Q: What does r²SCAN+rVV10 give for P42/nmc tetragonal Hf0.25Zr0.75O2 containing 3.12% germanium on the metal sites (zero pressure, one Zr24Hf7GeO64 SQS)?
A: The V per cation is 33.35 Å³.

Task: estimate the r²SCAN+rVV10 result for charge-compensated Lu-doped tetragonal HfO2 (P42/nmc) with Lu on 6.25% of cation sites and vacancies on 1.56% of O sites (zero pressure, one Hf30Lu2O63 SQS).
Answer: V per cation 32.98 Å³

Q: What does r²SCAN+rVV10 give for polar orthorhombic (Pca21) ZrO2 ((111) layer, +2% biaxial strain, lowest polarization-inversion path found with no constraint on the path, 32 formula units)?
A: The transition-state cell volume normalized per cation site is 34.42 Å³ and the calculated energy gap (at the transition state) is 4.66 eV.

Q: What does r²SCAN+rVV10 give for wurtzite AlN with Lu on 33.3% of the cation sites ((0001) film at +3% biaxial strain, one quasi-random Al32Lu16N48 cell, lowest unconstrained path found for polarization reversal in 48 formula units)?
A: The transition-state cell volume normalized per cation site is 25.02 Å³, the c/a ratio at the saddle point is 1.456 and the calculated energy gap (at the transition state) is 2.89 eV.

Task: estimate the r²SCAN+rVV10 result for polar orthorhombic (Pca21) HfO2 with Fe on 6.25% of the cation sites and compensating vacancies on 1.56% of the O sites (stress-free, one quasi-random Hf30Fe2O63 cell, uniform polarization reversal through the tetragonal structure) (remark: the tetragonal structure is distorted).
Answer: transition-state cell volume normalized per cation site 33.05 Å³ and calculated energy gap (at the transition state) 1.99 eV

Task: estimate the r²SCAN+rVV10 result for dysprosium-doped GaN, hexagonal BN-like polymorph with planarity enforced, 16.7% cation-site doping (zero pressure, one Ga40Dy8N48 SQS).
Answer: V per cation 24.08 Å³ and c/a 1.391

Q: What does r²SCAN+rVV10 give for rock salt-type AlN:Zn,Si (4.17% Zn, 4.17% Si, relative to all cations) (zero pressure, one Al44Zn2Si2N48 SQS)?
A: The V per cation is 16.49 Å³.

Q: What does r²SCAN+rVV10 give for wurtzite Al0.67Sc0.33N with Ga on 16.7% of the cation sites ((0001) film at -2% biaxial strain, one quasi-random Al24Sc16Ga8N48 cell, lowest unconstrained path found for polarization reversal in 48 formula units)?
A: The transition-state cell volume normalized per cation site is 23.49 Å³, the c/a ratio at the saddle point is 1.649 and the calculated energy gap (at the transition state) is 3.51 eV.

Q: What does r²SCAN+rVV10 give for zinc blende Al0.83Sc0.17N in which O replaces 6.25% of the anions and 2.08% of the cation sites are vacant for charge compensation (zero pressure, one Al39Sc8N45O3 SQS)?
A: The V per cation is 21.96 Å³.

Task: estimate the r²SCAN+rVV10 result for a Pbcn-phase HfO2 supercell with 12.5 Al and 6.25 Ce substituents per 100 cation sites and 3.12 charge-compensating vacancies per 100 O sites (zero pressure, one Hf26Al4Ce2O62 SQS).
Answer: V per cation 35.37 Å³

Task: estimate the r²SCAN+rVV10 result for polar orthorhombic (Pca21) ZrO2 with Ti on 6.25% of the cation sites ((111) film at -3% biaxial strain, one quasi-random Zr30Ti2O64 cell).
Answer: V per cation 32.39 Å³, mean polar off-site displacement of the anion sublattice from fluorite 0.316 Å and mean of the two in-plane normal stresses (positive in tension) -12.9 GPa

Task: estimate the r²SCAN+rVV10 result for polar orthorhombic (Pca21) HfO2 with Ca on 3.12% of the cation sites and compensating vacancies on 1.56% of the O sites ((111) film at +1% biaxial strain, one quasi-random Hf31CaO63 cell, uniform polarization reversal through the tetragonal structure) (remark: the tetragonal structure is no minimum here, so the path may pass by others).
Answer: transition-state cell volume normalized per cation site 33.39 Å³ and calculated energy gap (at the transition state) 4.56 eV

Q: What does r²SCAN+rVV10 give for antipolar orthorhombic (Pbca) Hf0.5Zr0.5O2 with Cd on 3.12% of the cation sites and compensating vacancies on 1.56% of the O sites (stress-free, one quasi-random Zr16Hf15CdO63 cell)?
A: The V per cation is 33.43 Å³.

Task: estimate the r²SCAN+rVV10 result for polar orthorhombic (Pca21) Hf0.5Zr0.5O2 with Ge on 6.25% of the cation sites ((111) film, -1% biaxial strain, Hf15Zr15Ge2O64 SQS cell, homogeneous polarization switching via the tetragonal phase) (remark: the tetragonal structure is distorted).
Answer: transition-state cell volume normalized per cation site 33.38 Å³ and calculated energy gap (at the transition state) 4.63 eV

Task: estimate the r²SCAN+rVV10 result for wurtzite GaN co-doped with Ca (12.5% of cation sites) and Ti (12.5% of cation sites) (σ = 0, Ga36Ca6Ti6N48 SQS (one configuration), homogeneous P reversal, wurtzite → h-BN-like → inverted wurtzite).
Answer: transition-state cell volume normalized per cation site 23.33 Å³, c/a ratio at the saddle point 1.355 and calculated energy gap (at the transition state) 1.68 eV

Q: What does r²SCAN+rVV10 give for antipolar o-ZrO2 (Pbca) with 12.5% of cation sites occupied by Y and 6.25% by Mo (zero pressure, one Zr26Y4Mo2O64 SQS)?
A: The V per cation is 34.14 Å³.

Q: What does r²SCAN+rVV10 give for antipolar Pbca-HfO2 with 3.12% of the host cations replaced by strontium and 1.56% of the oxygen sites left vacant to compensate (polar-phase (001) in-plane lattice, ε∥ = +3%, this phase in its lowest-energy epitaxial orientation, single quasirandom Hf31SrO63 supercell)?
A: The V per cation is 34.14 Å³ and the mean of the two in-plane normal stresses (positive in tension) is 10.0 GPa.

Q: What does r²SCAN+rVV10 give for layered hexagonal (held flat) Zn0.67Mg0.33O with uncompensated vacancies on 6.25% of the O sites (zero pressure, one Zn32Mg16O45 SQS)?
A: The V per cation is 21.80 Å³ and the c/a is 1.280.

Q: What does r²SCAN+rVV10 give for wurtzite GaN doped with Sc (33.3% of all cation sites), with the dopants restricted to alternating c-planes (unstrained Ga32Sc16N48 supercell)?
A: The V per cation is 24.57 Å³, the c/a is 1.587 and the mean wurtzite u value is 0.3837.

Task: estimate the r²SCAN+rVV10 result for wurtzite AlN with 12.5% Zn on the cation sublattice compensated by V_N on 4.17% of N sites (σ = 0, Al42Zn6N46 SQS (one configuration), homogeneous P reversal, wurtzite → h-BN-like → inverted wurtzite).
Answer: transition-state cell volume normalized per cation site 20.08 Å³, c/a ratio at the saddle point 1.304 and calculated energy gap (at the transition state) 0.54 eV

Q: What does r²SCAN+rVV10 give for polar orthorhombic (Pca21) HfO2 (film orientation (101), biaxial strain +2%, switching mode uniform, path via tetragonal)?
A: The transition-state cell volume normalized per cation site is 33.53 Å³ and the calculated energy gap (at the transition state) is 5.10 eV.

Q: What does r²SCAN+rVV10 give for zinc blende AlN with Nd on 25% of the cation sites (stress-free, one quasi-random Al36Nd12N48 cell)?
A: The V per cation is 24.76 Å³.

Task: estimate the r²SCAN+rVV10 result for Lu-doped wurtzite AlN with Lu on 16.7% of cation sites ((0001) film, +3% biaxial strain, one Al40Lu8N48 SQS).
Answer: V per cation 23.21 Å³, c/a 1.487, mean wurtzite u value 0.3988 and mean of the two in-plane normal stresses (positive in tension) 10.0 GPa

Q: What does r²SCAN+rVV10 give for beryllium-doped ZrO2 in the polar Pca2_1 phase, Be on 3.12% of cation sites with compensating V_O on 1.56% of O sites (σ = 0, Zr31BeO63 SQS (one configuration), homogeneous P reversal through P4_2/nmc)?
A: The transition-state cell volume normalized per cation site is 33.97 Å³ and the calculated energy gap (at the transition state) is 4.40 eV.